DFT results

La₄PS₃ (I4/mmm); r²SCAN+rVV10; interband part of Im ε(ω) at a photon energy of 3 eV: 3.6; interband part of Im ε(ω) at a photon energy of 5 eV: 5.0
Bi₁₂Pd₄Sr (Im3̄); r²SCAN+rVV10; interband part of Im ε(ω) at a photon energy of 0.5 eV: 106; interband part of Im ε(ω) at a photon energy of 0.75 eV: 56; interband part of Im ε(ω) at a photon energy of 1 eV: 40; interband part of Im ε(ω) at a photon energy of 1.25 eV: 38; interband part of Im ε(ω) at a photon energy of 1.5 eV: 37; interband part of Im ε(ω) at a photon energy of 2 eV: 21